With HSE06 on r2SCAN geometries, we obtain for a Ga atom (bonded to 5 O; to 6 O without the defect; 3.98 Å from the defect) at an O vacancy holding two H (charge 0; as two H on metals; the missing O was bonded to 3 Ga; nearest metals Ga at 1.8 Å, Ga at 2.0 Å, Ga at 2.4 Å, Ga at 2.8 Å and Zn at 3.2 Å) in amorphous In-Ga-Zn oxide (In:Ga:Zn = 1:4:1) (remark: such values missed their lab check; a learned potential made the glass) a nuclear quadrupole coupling constant C_Q of ⁷¹Ga of 14.7 MHz.